Calculated properties

According to binary-encounter-Bethe (BEB) theory on Hartree-Fock orbitals with an ωB97M-V threshold, gaseous MnH(CO)5 (name: pentacarbonylhydridomanganese) (remark: not checked against measurements; its ionization threshold is unsure; Hartree-Fock's electronic state may differ from DFT's) has an electron-impact ionisation rate coefficient for Maxwellian electrons at kT = 2 eV of 3.4e-16 m³/s, an electron-impact ionisation rate coefficient for Maxwellian electrons at kT = 3 eV of 2.3e-15 m³/s, an electron-impact ionisation rate coefficient for Maxwellian electrons at kT = 5 eV of 1.5e-14 m³/s and an electron-impact ionisation rate coefficient for Maxwellian electrons at kT = 10 eV of 8.4e-14 m³/s.

According to r2SCAN-D4//ωB97X-D3(BJ), the gas-phase dissociative ionization e⁻ + BCl2(OtBu) → BCl2 + OtBu⁺ (rearranged) + 2 e⁻ (remark: not checked against measurements) has a 0 K thermochemical threshold energy of 11.38 eV.

At the r2SCAN+rVV10 level, a free-standing (100) film of 6 cation layers cut from non-polar orthorhombic (Pbcn) HfO2 (indexed on a 4.9 × 5.7 × 5.2 Å cell, at -1.5% biaxial strain, bare) (remark: not checked against measurements) shows a cation Bader charge averaged over cation layer 1 on both sides (layer 1 = outermost) of 2.55 e, a cation Bader charge averaged over cation layer 2 on both sides (layer 1 = outermost) of 2.66 e and a cation Bader charge averaged over cation layer 3 on both sides (layer 1 = outermost) of 2.67 e.

At the ωB97M-V//r2SCAN+rVV10 level, a full inhibitor layer of aniline (bound by aniline → C6H6N* + H*, opening a bond of the surface) on Si0.5Ge0.5(100)-(2×1) with the dangling bond of each dimer atom saturated by one H (1.22 nm² supercell, coverage of 3.3 molecules/nm²) (remark: r2SCAN+rVV10 missed its lab check on layers' densities and losses; this layer may not form) shows a layer-averaged reaction energy per molecule of -0.73 eV and a ΔE_rxn for re-adsorbing the most weakly bound molecule of -0.63 eV.

At the transition-state theory on rev-vdW-DF2//r2SCAN+rVV10 level, the reaction Mo(CO)6 → Mo(CO)5* + CO* at a full inhibitor layer of CF3COOH (bound by CF3COOH → C2OF3* + O* + ½ H2; 3.4 per nm²) on pristine W(110) (cell footprint 1.48 nm², gas pressure set to 10 Pa) (remark: not checked against measurements; a higher saddle may lie on the way; the inhibitors move aside, over an unknown barrier; the product can fall back, so it assumes a further step that takes 1 s; with estimated vibrations) shows a lg(r_net / s⁻¹) per site, competing pathways excluded, T = 150 °C of -13.1, a lg(r_net / s⁻¹) per site, competing pathways excluded, T = 250 °C of -13.6 and a lg(r_net / s⁻¹) per site, competing pathways excluded, T = 350 °C of -13.9.

According to r²SCAN, h-BN-like ZnO with 41.7% Cd substitution on the cation sublattice, layers constrained to be planar (fully relaxed, single Zn28Cd20O48 SQS) (remark: not checked against measurements) has a cell parameter a of 3.593 Å and a c-axis lattice parameter of 4.630 Å.

According to DD-RSH-CAM, arsenic replacing sulfur in hexagonal CdS has a nearest-neighbour As–S distance, charge state +5 of 2.28 Å, a Δr(As) from the lattice site, q = +5 of 2.11 Å, a nearest-neighbour As–S distance, charge state +3 of 2.29 Å, a Δr(As) from the lattice site, q = +3 of 2.20 Å, a nearest-neighbour As–S distance, charge state +1 of 2.35 Å and a Δr(As) from the lattice site, q = +1 of 0.72 Å.

At the r2SCAN+rVV10 level, cubic zinc-blende Al0.67Sc0.33N with 2.08% of the cations substituted by In (fully relaxed, single Al31Sc16InN48 SQS) (remark: not checked against measurements) shows a cell parameter a of 4.543 Å.

According to RPBE on rescaled r2SCAN geometries, one C atom captured by the Ti monovacancy in TiSi2 (#70) (C adjacent to 4 Si) (remark: not checked against measurements) has an E_b of interstitial C to the vacancy (no ZPE, E_b > 0 for attraction) of 0.55 eV and an E_b(C–vacancy) for interstitial C (positive = bound, incl. r²SCAN ZPE) of 0.55 eV.

According to r2SCAN-D4//ωB97X-D3(BJ), the AlF + I⁺ + 2e⁻ channel in the electron ionization of gas-phase AlFI (remark: not checked against measurements) has a 0 K thermochemical threshold energy of 12.19 eV.

At the ωB97M-V//ωB97X-D3(BJ) level, gaseous AlOCl2 (name: dichlorooxoaluminium) (remark: not checked against measurements) shows a vertical ionization energy of 12.06 eV, an IE_ad (rearranged cation structure) of 10.22 eV, an EA_v of 3.04 eV, an EA (adiabatic) of 3.55 eV and a vertical detachment energy of the anion of 4.03 eV.

At the PBE0-D3(BJ) level, gaseous SiMe3(NMe2) shows a permanent dipole moment of 0.19 D, a HOMO level of -6.03 eV, a calculated ΔE_HOMO-LUMO of 5.78 eV, a zero-point energy (ZPE) of 507.0 kJ/mol, a standard absolute molar entropy, 298 K of 431 J/(mol K) and a calculated harmonic wavenumber of the strongest IR absorption band of 2961 1/cm.

According to LAK on r2SCAN geometries, a Ga atom (neighbours O at 1.94, 1.94, 2.00 and 2.09 Å; nearest metal Zn at 2.90 Å; 1.97 Å from the defect) with the most spin in its sphere at an O vacancy holding two H (charge +1; as H2; the missing O was bonded to 1 In, 1 Ga and 1 Zn; nearest metals Ga at 2.0 Å, Zn at 2.0 Å, In at 2.9 Å, Ga at 3.1 Å and Ga at 3.2 Å) in amorphous In-Ga-Zn oxide (In:Ga:Zn = 1:2:1) (remark: not checked against measurements; a learned potential made the glass; the isotropic part lacks core polarization; this form is never the stable one in HSE06) has an A_iso(⁶⁹Ga) of 2074 MHz, a principal value of A(⁶⁹Ga) with the smallest magnitude of 2001 MHz, an intermediate-magnitude principal component of the gallium-69 hyperfine interaction of 2002 MHz and a largest-magnitude ⁶⁹Ga A-tensor principal component of 2219 MHz.

According to DD-r2SCAN, As on O's site in alpha-quartz SiO2 (P3221) (net spin 1 μB at charge +2 and 0 μB at charge +1, in a metastable form at charge +2) (remark: the spin is unsure; a lower electronic state was found; a lower state was found) has a trap level E_t − E_v (2+/+) of 2.68 eV and a trap depth E_c − E_t (2+/+) of 7.90 eV.

According to HSE06 on r2SCAN geometries, an O atom (bonded to 3 In and 1 Ga; to 2 In and 1 Ga without the defect; 2.35 Å from the defect) at interstitial H (charge -1; as H on metal; nearest metals Ga at 1.6 Å, Ga at 2.1 Å, Ga at 3.1 Å, In at 3.2 Å and In at 3.2 Å) in In-Ga-Zn oxide (amorphous, 3:1:1 metal atomic ratio) (remark: such values missed their lab check; a learned potential made the glass; usually not the lowest form at this charge) has a nuclear quadrupole coupling constant C_Q of ¹⁷O of -3.41 MHz.

At the RPBE//rev-vdW-DF2 level, the elementary step Rh(cyclo[C(CHCH3)CHCHCHCH])(ads) → Rh(ads) + cyclo[C(CHCH3)CHCHCHCH](ads) on the Rh(211) surface (remark: this method puts whole depositions too far uphill) shows a ΔE of reaction with adsorbates at infinite separation of 0.23 eV.

According to rev-vdW-DF2, adsorbed CH3F on Ni–Si-terminated NiSi(010) (lattice constants ordered b < a < c) has a C–H bond length in the adsorbate of 1.10 Å and a C–F bond length in the adsorbate of 1.41 Å.

According to HSE06 on r2SCAN geometries, an In atom (bonded to 5 O; 3.38 Å from the defect) at an O vacancy holding two H (charge 0; as two H on metals; the missing O was bonded to 1 In and 2 Ga; nearest metals Ga at 1.6 Å, In at 2.2 Å, Ga at 2.5 Å, Zn at 2.9 Å and Ga at 3.6 Å) in reduced-density amorphous InGaZnO4 (ρ = 5.53 g cm⁻³) (remark: such values missed their lab check, which had only other elements; a learned potential made the glass) has a quadrupole coupling constant C_Q of ¹¹⁵In of 168 MHz.

According to LC-ωPBE-D3(BJ)/SMD//B3LYP-D4 with no outer waters, the aqueous conversion of [Sb(H3SiO4)(OH)2(H2O)] (seesaw, singlet, ligand bound by 1 O, protonated at O ×3) to [Sb(H3SiO4)(OH)2] (trigonal pyramidal, singlet, ligand bound by 1 O, protonated at O ×3) (balanced by liquid water; ligand, in any protonation state: silicate) (remark: not checked against measurements) has a standard Gibbs free energy change at 25 °C of -12.3 kJ/mol.

According to HSE06 + Boltzmann transport with a constant mean free path, BaAg5 (P6/mmm) (r2SCAN structure) (remark: the same calculation in r2SCAN missed its lab check; so anisotropic that a polycrystal's value can lie far from the mean) has a Hall carrier concentration n_H at 295 K (from the magnitude of the mean R_H) of 1.95 ×10²² cm⁻³ and a Hall mobility per nm of mean free path at 295 K of 2.20 cm2/V·s.

According to ωB97X-D3(BJ), gaseous PH2(OEt) (name: ethoxyphosphine) has a P–H distance (center to ligand) of 1.428 Å, a P–O distance of 1.635 Å, an angle subtended at P by two H atoms of 92 ° and a H-P-O bond angle of 100 °.

According to HSE06 at r2SCAN's lattice, the carbon–fluorine complex (C(Al)–F(O)) in corundum (Al2O3) (charge state +2, C1 symmetry) has an average C–O bond length over 3 bonds to the defect C of 1.292 Å and an average F–Al bond length over 2 bonds to the defect F of 1.862 Å.

At the r2SCAN+rVV10 level, La-substituted wurtzite Al0.67Sc0.33N (16.7% cation-site substitution) ((0001) film, 0% biaxial strain, one Al24Sc16La8N48 SQS) (remark: this method missed its lab check) shows an electromechanical coupling coefficient k_t² of 13.0 %.

At the rev-vdW-DF2 on r2SCAN+rVV10 geometries level, one HCl molecule in non-crystalline SiCN hydrogenated to 21 at.% H (cell formula Si46N32C26H28) (at the minimum-energy site of one simulation cell, centre 2.33 Å from the closest atom of the guest-free glass, closest contact H···H = 1.31 Å) (remark: not checked against measurements; the glass is a bond-switching model; for the intact gas, which may also react with the glass) shows a ΔE_sol (free gas → dissolved state, negative if exothermic) of -0.18 eV.

According to transition-state theory on RPBE//r2SCAN+rVV10, the etch step CH2F2(g) → CH2F (on 1 O and 1 Ti) + F (on 1 Ti) (CH2F2 breaking its C-F bond) on clean anatase TiO2(101) surface (1.16 nm² surface cell) (remark: not checked against measurements) has a log10 of the forward rate per vacant site (s⁻¹) from the gas at a reactant partial pressure of 1 Torr and 25 °C of -25.1, a log10 of the forward rate per vacant site (s⁻¹) from the gas at a reactant partial pressure of 1 Torr and 250 °C of -13.7 and a log10 of the forward rate per vacant site (s⁻¹) from the gas at a reactant partial pressure of 1 Torr and 600 °C of -7.4.

At the GGA-PBEsol level, Ca-substituted wurtzite ZnO (8.33% cation-site substitution) ((0001) film, equibiaxial strain +3%, one SQS realization (Zn44Ca4O48), single polarization domain) (remark: not checked against measurements) shows a piezoelectric modulus e33 of 1.91 C/m2, a piezoelectric modulus e31 of -0.38 C/m2, a piezoelectric modulus e15 of -0.35 C/m2 and a thin-film piezoelectric stress constant e31,f (clamped) of -1.72 C/m2.

At the LAK on r2SCAN geometries level, an O atom (bonded to 1 In and 2 Ga; to 2 In and 1 Ga without the defect; 3.94 Å from the defect) at an O vacancy (charge +2; the missing O was bonded to 1 In, 1 Ga and 2 Zn; nearest metals Zn at 2.3 Å, Zn at 2.3 Å, Ga at 2.9 Å, Ga at 3.2 Å and In at 3.7 Å) in In-Ga-Zn oxide (amorphous, 4:2:3 metal atomic ratio) (remark: such values missed their lab check; a learned potential made the glass; includes a lasting rearrangement of the glass) shows a nuclear quadrupole coupling constant C_Q of ¹⁷O of 4.00 MHz.

According to ωB97M-V/SMD//B3LYP-D4, the neutral hydrolysis of the Si-O bond in the silicon oxynitride cluster model Si(NHSiH3)2(OH)-OSiH3 in water (associative route in pure H₂O, 3 explicit waters in addition to the reactants) (remark: this method missed its lab check; in ωB97M-V/SMD it lies below a neighboring minimum, so is no barrier from that side) has a ΔG_TS1 vs. isolated reactants (Si–O bond making plus 2 H transfers, T = 25 °C) of 84.3 kJ/mol and a Gibbs free energy ΔG at 25 °C of the second transition state, in which the Si–O bond breaks and H is transferred, referenced to infinitely separated reactants of 83.7 kJ/mol.

According to CCSD(T)//ωB97X-D3(BJ), the gas-phase dissociation Ph → C6H4 (SMILES c1ccccc#1) + H (parent molecule: phenyl radical) (remark: not checked against measurements) has a 0 K bond dissociation energy of 3.46 eV.

At the r²SCAN level, interfacial B in the Rh(111)/N-TaN(0001) coincidence interface (N-terminated TaN, WC structure type) (area per solute 1.00 nm², supercell with 16:13 surface cells, rotation angle 13.9°, in-plane strains in TaN of 1.5% and 1.5%) (remark: not checked against measurements; an idealized interface, with no sites tried inside the TaN) shows an E_seg,min (from a bulk Rh interstitial site, negative if bound) of -0.24 eV.

At the RPBE + transition-state theory with r2SCAN vibrations level, Zr3Al (#221) (0.2 at% Al above stoichiometry) (remark: the same calculation in r2SCAN missed its lab check on diffusion in compounds; leaves out a mechanism that could be faster; a lower path may exist) shows an E_a of the net-transport (non-tracer) diffusivity of Zr at 300 °C of 2.75 eV, a log10 of the mass-transport (non-tracer) diffusion coefficient of Zr in cm²/s at 100 °C of -38.5, a log10 of the mass-transport (non-tracer) diffusion coefficient of Zr in cm²/s at 300 °C of -25.6 and a log10 of the mass-transport (non-tracer) diffusion coefficient of Zr in cm²/s at 400 °C of -22.1.

At the r2SCAN+rVV10 with PBEsol's Born charges and ε∞ level, CaZrO3 perovskite ((111)-oriented film under -2% biaxial strain, space group P21/c, pseudocubic axes with a ≤ b ≤ c, single domain, 0 K, constant strain) (remark: not checked against measurements) shows a mean static dielectric constant ε_0 of 32.1, a through-thickness static relative permittivity of 36.3, a static dielectric constant along a of 40.8, a static dielectric constant along b of 27.7 and a zero-frequency relative permittivity for E ∥ c of 27.7.